DFT results

1. orthorhombic ZrBa₆Se₅O₃ [Fmm2, #42]: DFT-PBEsol harmonic mean of the directional hole effective masses 1.271 m_e
2. trigonal SnLiCsCl₆ [P312, #149]: PBEsol+D3(BJ) (remark: doubtful) harmonic mean of the directional hole effective masses 3.932 m_e
3. rhombohedral HfSiC₂ [R3m, #160]: DFT-PBEsol (remark: doubtful) harmonic mean of the directional hole effective masses 1.116 m_e
4. cubic PdYP [F-43m, #216]: DFT (LDA) harmonic mean of the directional hole effective masses 0.145 m_e
5. tetragonal InBN₂ [I-42d, #122]: MS1 harmonic mean of the directional hole effective masses 0.897 m_e
6. rhombohedral Ga₂B₂P₃Sb [R3m, #160]: DFT-r2SCAN harmonic mean of the directional hole effective masses 0.234 m_e
7. trigonal Li₆OTe₂ [P-3m1, #164]: DFT-PBEsol harmonic mean of the directional hole effective masses 0.433 m_e, polycrystalline shear modulus in the Voigt-Reuss-Hill approximation 22.36 GPa, Young's modulus E in the Hill approximation 55.63 GPa, elastic stiffness constant C11 74.16 GPa, elastic stiffness constant C12 23.44 GPa
8. monoclinic Ba₄AsI₅ [C2/m, #12]: rev-vdW-DF2 harmonic mean of the directional hole effective masses 0.691 m_e
9. orthorhombic Zn₂Be₂STe₃ [Pmm2, #25]: AM05 harmonic mean of the directional hole effective masses 0.289 m_e
10. KGeO6I [P312]: DFT-PBEsol (remark: doubtful) harmonic mean of the directional hole effective masses 5.156 m_e
11. hexagonal Sr₂Li₂PAs [P-6m2, #187]: r2SCAN+D3(BJ) harmonic mean of the directional hole effective masses 0.341 m_e
12. triclinic Co₄As₂P₂SeS₃ [P1, #1]: DFT-PBEsol (remark: doubtful) harmonic mean of the directional hole effective masses 0.464 m_e
13. orthorhombic PdRb₂F₃Cl [Amm2, #38]: HISS (remark: doubtful) harmonic mean of the directional hole effective masses 3.472 m_e
14. cubic RhMgKH₆ [F-43m, #216]: DFT-PBEsol (remark: doubtful: two programs disagree under PBEsol) harmonic mean of the directional hole effective masses 1.784 m_e
15. InGaSSe [Cm]: optB88-vdW harmonic mean of the directional hole effective masses 0.168 m_e
16. monoclinic Sn₂SrBaTe₄ [P2/m, #10]: OFR2 harmonic mean of the directional hole effective masses 0.307 m_e
17. tetragonal HgCd₂ZnS₄ [P-42m, #111]: rev-vdW-DF2 harmonic mean of the directional hole effective masses 0.212 m_e, ω_max(Γ) of the simulation cell 287.5 1/cm, excess enthalpy over a mechanical mixture of P-43m Cd₃HgS₄ and P-43m Zn₃HgS₄ 3.612 meV atom⁻¹
18. tetragonal Al₃LiAs₂Se₂ [P-4m2, #115]: v2-sregTM harmonic mean of the directional hole effective masses 0.477 m_e
19. tetragonal SrLiSb [P4/nmm, #129]: r2SCAN+SOC (remark: doubtful) harmonic mean of the directional hole effective masses 0.277 m_e
20. trigonal Al₂In₄PAs₅ [P3m1, #156]: DFT-r2SCAN harmonic mean of the directional hole effective masses 0.163 m_e
21. CsRbV2N4 [F-43m]: PBEsol+SOC (remark: doubtful) harmonic mean of the directional hole effective masses 0.254 m_e
22. orthorhombic CaNa₂Cl₄ [Cmmm, #65]: DFT (LDA) harmonic mean of the directional hole effective masses 1.443 m_e, polycrystalline shear modulus in the Voigt-Reuss-Hill approximation 12.89 GPa, Young's modulus E in the Hill approximation 32.58 GPa, Poisson's ratio ν_H in the Hill approximation 0.263, isotropic aggregate V_P 4.159 km/s
23. monoclinic Mo₂TeSe₃ [C2/m, #12]: r2SCAN+D3(BJ) harmonic mean of the directional hole effective masses 1.145 m_e, ω_max(Γ) of the simulation cell 340.8 1/cm
24. orthorhombic ZnGe₃O₄ [Pmm2, #25]: r2SCAN+rVV10 harmonic mean of the directional hole effective masses 0.656 m_e
25. tetragonal CsMg₄SbBi₂ [P4/mmm, #123]: DFT-PBEsol harmonic mean of the directional hole effective masses 0.263 m_e, polycrystalline shear modulus in the Voigt-Reuss-Hill approximation 14.95 GPa, Young's modulus E in the Hill approximation 36.75 GPa, elastic stiffness constant C11 57.82 GPa, elastic stiffness constant C12 9.90 GPa
26. BaY2O4 [Fd-3m]: DFT-HSE06 harmonic mean of the directional hole effective masses 1.332 m_e
27. tetragonal Zn₂SbBr [I-42d, #122]: PBEsol+U (remark: doubtful) harmonic mean of the directional hole effective masses 2.612 m_e
28. monoclinic Cd₂Si₂P₃As [C2, #5]: DFT-r2SCAN harmonic mean of the directional hole effective masses 0.260 m_e, polycrystalline shear modulus in the Voigt-Reuss-Hill approximation 40.72 GPa, Young's modulus E in the Hill approximation 104.4 GPa, Poisson's ratio ν_H in the Hill approximation 0.282, isotropic aggregate V_P 5.611 km/s
29. tetragonal Al₅P₂AsBi₂ [I-4m2, #119]: DFT-PBEsol (remark: doubtful: the gap is so narrow that the bands may be inverted) harmonic mean of the directional hole effective masses 0.347 m_e
30. Cd3SbBr2Cl [Pm]: PBEsol+D3(BJ) harmonic mean of the directional hole effective masses 0.188 m_e
31. monoclinic SnCdSr₄P₂As₂ [Pm, #6]: optB88-vdW harmonic mean of the directional hole effective masses 0.291 m_e
32. YTlGeBr6 [P312]: DFT-r2SCAN harmonic mean of the directional hole effective masses 1.759 m_e